First-principles data

r²SCAN+rVV10 with PBEsol's Born charges and ε∞ run on Zr-doped SrTiO3 perovskite (1 Zr replacing Ti per 4 f.u.), (111) film clamped to the lattice of SrRuO3, space group P1, pseudocubic axes a ≤ b ≤ c, single domain at 0 K and fixed strain (remark: this method missed its lab check; for one orientation of the dopants; seems to include a switch that may be irreversible; the cell is polar, so this may be a frozen ferroelectric's response; r2SCAN+rVV10 missed a lab check of how strain shifts anatase's soft mode; omits the quantum motion that keeps real SrTiO3 non-polar) finished: out-of-plane induced polarization at 1 MV/cm (softer sense) = 16.77 μC/cm², out-of-plane Wst at 1 MV/cm (softer field polarity) = 3.43 J/cm³